Formula, Space group, experiment, Theory, Result
Nb₄SnB₂S, P6̄m2, -, "r²SCAN, quasi-harmonic to first order", r²SCAN orientation-averaged coefficient of linear thermal expansion at 300 K 6.8 ×10⁻⁶ K⁻¹; average linear thermal expansion coefficient from 300 to 1000 K calculated with r2SCAN 7.6 ×10⁻⁶ K⁻¹; thermodynamic Gruneisen parameter γth at T = 300 K from the r2SCAN meta-GGA 1.54
ErMgGa, P6̄2m, -, "r²SCAN, quasi-harmonic to first order", r²SCAN orientation-averaged coefficient of linear thermal expansion at 300 K 13.1 ×10⁻⁶ K⁻¹; average linear thermal expansion coefficient from 300 to 1000 K calculated with r2SCAN 13.7 ×10⁻⁶ K⁻¹; thermodynamic Gruneisen parameter γth at T = 300 K from the r2SCAN meta-GGA 1.44; thermal pressure coefficient αK_T at 300 K calculated with r²SCAN 2.58 MPa/K
MgTi₂CN₂, P3̄m1, -, "r²SCAN, quasi-harmonic to first order", r²SCAN orientation-averaged coefficient of linear thermal expansion at 300 K 9.0 ×10⁻⁶ K⁻¹; average linear thermal expansion coefficient from 300 to 1000 K calculated with r2SCAN 10.8 ×10⁻⁶ K⁻¹; thermodynamic Gruneisen parameter γth at T = 300 K from the r2SCAN meta-GGA 2.00; thermal pressure coefficient αK_T at 300 K calculated with r²SCAN 5.99 MPa/K
TcCdB4, Pbam, -, "r²SCAN, quasi-harmonic to first order", r²SCAN orientation-averaged coefficient of linear thermal expansion at 300 K 7.0 ×10⁻⁶ K⁻¹; average linear thermal expansion coefficient from 300 to 1000 K calculated with r2SCAN 8.7 ×10⁻⁶ K⁻¹; thermodynamic Gruneisen parameter γth at T = 300 K from the r2SCAN meta-GGA 1.56; thermal pressure coefficient αK_T at 300 K calculated with r²SCAN 4.41 MPa/K
Tl2Ba2O3, I213, -, "r²SCAN, quasi-harmonic to first order", r²SCAN orientation-averaged coefficient of linear thermal expansion at 300 K 22.2 ×10⁻⁶ K⁻¹; thermodynamic Gruneisen parameter γth at T = 300 K from the r2SCAN meta-GGA 1.84; thermal pressure coefficient αK_T at 300 K calculated with r²SCAN 3.35 MPa/K
rocksalt strontium sulphide, -, "linear thermal expansion coefficient = 14 10⁻⁶/K (rock salt, 298 K)", "r²SCAN, quasi-harmonic to first order", r²SCAN orientation-averaged coefficient of linear thermal expansion at 300 K 13.0 ×10⁻⁶ K⁻¹; average linear thermal expansion coefficient from 300 to 1000 K calculated with r2SCAN 13.6 ×10⁻⁶ K⁻¹; thermodynamic Gruneisen parameter γth at T = 300 K from the r2SCAN meta-GGA 1.42
BaSiF₆ (barium silicofluoride), R3̄m, -, "r²SCAN, quasi-harmonic to first order", r²SCAN orientation-averaged coefficient of linear thermal expansion at 300 K 18.9 ×10⁻⁶ K⁻¹; thermodynamic Gruneisen parameter γth at T = 300 K from the r2SCAN meta-GGA 1.38
CaZn₇O₈, P3m1, -, "r²SCAN, quasi-harmonic to first order", r²SCAN orientation-averaged coefficient of linear thermal expansion at 300 K 4.3 ×10⁻⁶ K⁻¹; average linear thermal expansion coefficient from 300 to 1000 K calculated with r2SCAN 5.8 ×10⁻⁶ K⁻¹; thermodynamic Gruneisen parameter γth at T = 300 K from the r2SCAN meta-GGA 0.63; thermal pressure coefficient αK_T at 300 K calculated with r²SCAN 1.70 MPa/K; linear thermal expansion coefficient along the a axis at 300 K (r2SCAN) 4.6 ×10⁻⁶ K⁻¹; r2SCAN lattice thermal expansion coefficient (1/b)(db/dT) at 300 K 4.6 ×10⁻⁶ K⁻¹